Computed values

Ru2Al3 (I4/mmm, #139), chlorine interstitial defect, p(HCl) = p(H2) = 1 bar, assuming no compound formation by r2SCAN meta-GGA (remark: not checked against measurements) → log₁₀ solubility of Cl (Cl/host atomic ratio) at 100 °C -76.2, log₁₀ solubility of Cl (Cl/host atomic ratio) at 400 °C -44.9, log₁₀ solubility of Cl (Cl/host atomic ratio) at 800 °C -30.2
Pt (Fm-3m, #225), chlorine interstitial defect, p(HCl) = p(H2) = 1 bar, assuming no compound formation by RPBE on rescaled r2SCAN geometries (remark: not checked against measurements; run without spin, though r2SCAN would give the crystal moments; the small cell strains the interstitial, raising its energy) → log₁₀ solubility of Cl (Cl/host atomic ratio) at 100 °C -89.7, log₁₀ solubility of Cl (Cl/host atomic ratio) at 400 °C -52.1, log₁₀ solubility of Cl (Cl/host atomic ratio) at 800 °C -34.5
Rh (Fm-3m, #225), chlorine interstitial defect, p(HCl) = p(H2) = 1 bar, assuming no compound formation by PBEsol on rescaled r2SCAN geometries (remark: not checked against measurements; the small cell strains the interstitial, raising its energy) → log₁₀ solubility of Cl (Cl/host atomic ratio) at 100 °C -90.3, log₁₀ solubility of Cl (Cl/host atomic ratio) at 400 °C -52.5, log₁₀ solubility of Cl (Cl/host atomic ratio) at 800 °C -34.9
Ru (P63/mmc, #194), one chlorine atom captured by a single vacancy, vacancies in thermal equilibrium, Cl2 partial pressure of 1 bar, neglecting compound formation by r2SCAN+rVV10 on rescaled r2SCAN geometries (remark: not checked against measurements) → log₁₀ solubility of Cl (Cl/host atomic ratio) at 100 °C -52.1, log₁₀ solubility of Cl (Cl/host atomic ratio) at 400 °C -30.7, log₁₀ solubility of Cl (Cl/host atomic ratio) at 800 °C -20.7
RuAl (Pm-3m, #221), chlorine interstitial defect, Cl2 partial pressure of 1 bar, provided no compound precipitates by PBEsol on rescaled r2SCAN geometries (remark: not checked against measurements) → log₁₀ solubility of Cl (Cl/host atomic ratio) at 100 °C -65.2, log₁₀ solubility of Cl (Cl/host atomic ratio) at 400 °C -38.3, log₁₀ solubility of Cl (Cl/host atomic ratio) at 800 °C -25.8
PtAl2 (Fm-3m, #225), chlorine interstitial defect, Cl2 partial pressure of 1 bar, provided no compound precipitates by PBEsol on rescaled r2SCAN geometries (remark: not checked against measurements; a lower, broken-up form of the interstitial isn't counted) → log₁₀ solubility of Cl (Cl/host atomic ratio) at 100 °C -31.1, log₁₀ solubility of Cl (Cl/host atomic ratio) at 400 °C -18.4, log₁₀ solubility of Cl (Cl/host atomic ratio) at 800 °C -12.4
AuAl2 (Fm-3m), interstitial Cl, under 1 bar of Cl2, if no compound forms by r2SCAN meta-GGA (remark: not checked against measurements) → log₁₀ solubility of Cl (Cl/host atomic ratio) at 100 °C -33.9, log₁₀ solubility of Cl (Cl/host atomic ratio) at 400 °C -20.2, log₁₀ solubility of Cl (Cl/host atomic ratio) at 800 °C -13.8
Ir (Fm-3m), Cl trapped at a vacancy, vacancies in equilibrium, under 1 bar each of HCl and H2, if no compound forms by r2SCAN+rVV10 on rescaled r2SCAN geometries (remark: not checked against measurements) → log₁₀ solubility of Cl (Cl/host atomic ratio) at 100 °C -74.9, log₁₀ solubility of Cl (Cl/host atomic ratio) at 400 °C -43.3, log₁₀ solubility of Cl (Cl/host atomic ratio) at 800 °C -28.5
Ni (Fm-3m, #225), chlorine interstitial defect, ferromagnetic state, in equilibrium with Cl2 at 1 bar, provided no compound precipitates by r2SCAN on rescaled RPBE geometries (remark: not checked against measurements; this functional tends to overestimate metals' moments) → log₁₀ solubility of Cl (Cl/host atomic ratio) at 100 °C -73.8, log₁₀ solubility of Cl (Cl/host atomic ratio) at 400 °C -43.1, log₁₀ solubility of Cl (Cl/host atomic ratio) at 800 °C -28.8
CuAl2 (I4/mcm), interstitial Cl, under 1 bar each of HCl and H2, if no compound forms by PBEsol on rescaled r2SCAN geometries (remark: not checked against measurements) → log₁₀ solubility of Cl (Cl/host atomic ratio) at 100 °C -33.9, log₁₀ solubility of Cl (Cl/host atomic ratio) at 400 °C -21.2, log₁₀ solubility of Cl (Cl/host atomic ratio) at 800 °C -15.2
Ni3Al (Pm-3m, #221), chlorine interstitial defect, p(HCl) = p(H2) = 1 bar, assuming no compound formation by r2SCAN meta-GGA (remark: not checked against measurements; run without spin, though r2SCAN would give the crystal moments; the small cell strains the interstitial, raising its energy) → log₁₀ solubility of Cl (Cl/host atomic ratio) at 100 °C -73.9, log₁₀ solubility of Cl (Cl/host atomic ratio) at 400 °C -43.2, log₁₀ solubility of Cl (Cl/host atomic ratio) at 800 °C -28.9
NiAl (Pm-3m), interstitial Cl, under 1 bar each of HCl and H2, if no compound forms by r2SCAN+rVV10 on rescaled r2SCAN geometries (remark: not checked against measurements; the small cell strains the interstitial, raising its energy) → log₁₀ solubility of Cl (Cl/host atomic ratio) at 100 °C -93.9, log₁₀ solubility of Cl (Cl/host atomic ratio) at 400 °C -54.1, log₁₀ solubility of Cl (Cl/host atomic ratio) at 800 °C -35.6